{"formula": "tetragonal As2Ga3LiTe2", "sg": "P-4m2, #115", "xc": "SCAN+rVV10", "calculated bandgap energy [eV]": 0.85}
{"formula": "huanzalaite (magnesium tungsten oxide)", "case": "ε_biax = +0.8% in the (001) plane", "xc": "DFT-PBEsol", "static dielectric constant κ": 13.9, "experiment": "unstrained MgWO4 (P2/c): static permittivity = 18 (298 K, component eps11, 5-500 kHz)"}